{"formula": "Co2NiPtB4", "sg": "Cm", "xc": "PET-OMat-S (machine-learned potential)", "remark": "doubtful: the cell and its end members may not have kept one structure", "energy of mixing from CoNiB2 and CoPtB2 in the C2/m structure [meV/atom]": 11.02}